Calculated properties

When amorphous gallium zinc oxide (Ga:Zn = 1:5 in atomic ratio) with interstitial oxygen (average over sites) is calculated with HSE06 (relaxed in HSE06) (remark: a learned potential made the glass; not checked against measurements; it may sooner change its charge at most sites; a lower hop is often missed), the lowest single-hop barrier (charge 0, the O-O bond passes to another pair of O) is 1.49 eV.